non-crystalline HfF4, ligand transfer F* + HBr → Br* + HF, which hands Br to a top Hf atom (originally bonded to 6 F), 1.39 nm² cell | r²SCAN+rVV10 (remark: one site of one small amorphous model) | q_Bader(F, reacting atom) at the TS: -0.69 e | q_Bader(Hf, reacting atom) at the TS: 2.86 e | q_Bader(H, reacting atom) at the TS: 0.40 e | q_Bader(Br, reacting atom) at the TS: -0.33 e
fluorinated m-ZrO2(-111), F areal density 18.0 × 10¹⁴ cm⁻², ligand transfer F* + AlCl(CH3)2 → Cl* + AlF(CH3)2, which hands Cl to a top Zr atom (originally bonded to 5 F and 3 O; already with 1 Cl in place of as many F), 1.33 nm² cell | r²SCAN+rVV10 (remark: the starting surface has a lower form; the surface is metastable, as it has a lower form) | q_Bader(F, reacting atom) at the TS: -0.84 e | q_Bader(Al, reacting atom) at the TS: 2.44 e | q_Bader(Cl, reacting atom) at the TS: -0.65 e